Computed values

Within PBEsol, substitutional cobalt on the nickel site in WRu₂Ni (space group P4/mmm) (1 out of 8) is found to have an electronic density of states near the Fermi level (within about 0.4 eV) of 0.693 states/eV per atom.
Sn substituting for Al in ZrRuAl (space group P31m) (1 in 9) was studied in r²SCAN, where its electronic density of states near the Fermi level (within about 0.4 eV) equals 0.631 states/eV per atom.
a (110)-oriented TaO₂ surface (space group I4₁/a) (6.8 Å thick film) was studied in HSE06 (remark: doubtful: it includes the strain energy of another functional's geometry), where its E_surf equals 0.87 J m-2.
Within LDA, Rh₅Co₈Ni₃ (space group P3m1) (remark: doubtful: it includes the strain energy of another functional's geometry) is found to have a formation enthalpy of 0.10 eV per atom.
Within r²SCAN, a neutral fluorine monovacancy in FrOsF₆ (space group R3̄) (24-site supercell, all Δμ = 0 relative to the elemental phases) (remark: doubtful: it includes the strain energy of another functional's geometry) is found to have a defect formation energy of 4.76 eV.
a (100)-oriented RbSrSb surface (space group P4/nmm) (11.2 Å thick film) was studied in HSEsol, where its E_vac − E_VBM equals 3.31 eV.
Within optB88-vdW, HfCrCo (space group Amm2) is found to have an electronic density of states near the Fermi level (within about 0.4 eV) of 1.143 states/eV per atom.
Within PBEsol, Au₆Ag₅Ge (space group C2/m) is found to have a mean atomic volume of 16.9 Å^3/atom.
ordered In₀.₈Ga₀.₂ (space group P1̄) was studied in PBEsol, where its lattice parameter along the a axis equals 5.881 Å, its cell parameter along the b axis equals 5.915 Å, its cell parameter along the c axis equals 8.047 Å, its mass density equals 7.281 g/cm3, its average distance from each atom to its closest neighbor equals 3.046 Å and its mean nearest-neighbour (NN) distance of gallium for a coordination number of 12 equals 3.249 Å.
Within r²SCAN, a neutral nitrogen monovacancy (site 3 of 3) in ScInGaN₃ (space group C2) (calculated in a cell of 36 atoms) is found to have an average nearest-neighbor outward relaxation at the defect site of 0.006 Å and a maximum displacement of a host atom from its unrelaxed position of 0.322 Å.
a (110)-oriented HfS surface (space group I4₁md) (13.1 Å thick film) was studied in HLE16, where its E_vac − E_VBM equals 3.45 eV.
Au substituting for Pd in Pd2AgSn (space group P4/mmm) (1 in 16) was studied in PBEsol, where its electronic density of states near the Fermi level (within about 0.4 eV) equals 0.465 states/eV per atom.